Computed values

With DFT (r2SCAN), we obtain for Mn3Al4Si2 (C2) a spontaneous magnetization of 0.069 T and a spin polarisation at the Fermi level of -32 %. With DFT (r2SCAN), we obtain for Sr2ZnGeN (P21/m) a spontaneous magnetization of 0.023 T and a spin polarisation at the Fermi level of -55 %.